Compound & Space group & System & Theory & Remark & Result \\
\hline
AuBi2Cu3Sn2 (11-20) surface & P3m1, trigonal & 6.4-Å-thick slab & PBEsol & doubtful & density of states within about 0.2 eV of the Fermi level 0.444 states/eV per atom \\
AgCeSi2 (001) surface & Cmcm, orthorhombic & 8.3-Å-thick slab & vdW-DF2 & doubtful & work function 4.15 eV \\
Nb3Si2 & P4/mbm, tetragonal & Pb(Nb) center (6-fold site), substituted fraction x = 1/18 & SevenNet-0 (machine-learned potential) & - & substitution energy 3.57 eV \\
C14 Laves phase Na2Ba & P63/mmc & W substituting for Na (site 1 of 2), 1 in 24 & r2SCAN & - & lattice constant a 7.187 Å; mean distance from the doped site to its 6 nearest neighbours 3.494 Å; change in volume per atom -5.204 % \\
Y2BiO2 & I4/mmm & Mn substituting for Y, 1 in 10 & r2SCAN & doubtful: differences from other cells or methods may come from unequal k-meshes, smearings or other settings & largest spin moment on one atom 3.291 μB \\
Ga5Mg (110) surface & C2/m, monoclinic & 14.7-Å-thick slab & LDA & doubtful: it includes the strain energy of another functional's geometry & surface energy 0.62 J/m² \\
Fe2NbO9Sr3 & P-3m1, trigonal & - & r²SCAN+rVV10 & - & density of states within about 0.4 eV of the Fermi level 0.178 states/eV per atom; spin polarisation near the Fermi level -0.47 %; largest spin moment on one atom 3.637 μB \\
InLa3Mg3Pd2 & P-62m, hexagonal & - & PBEsol & - & lowest optical phonon at the zone centre (negative if imaginary) 69.94 cm⁻¹ \\
Rb4IrO4 & I4/m & (100) surface, 12.2 Å film & HSE06 & not the ground state & surface energy 0.42 J/m² \\
TiPt7 & C2/m & Mg substituting for Ti, 1 in 4 & HSE06 & - & density of states within about 0.4 eV of the Fermi level 0.588 states/eV per atom \\
TlTaF6 & R-3m & (11-20) surface, 3.9 Å film & MS1 & - & calculated smallest direct gap 5.577 eV \\
GeHfO8Si2 & Cmm2, orthorhombic & - & SevenNet-0 (machine-learned potential) & - & bulk modulus 240 GPa \\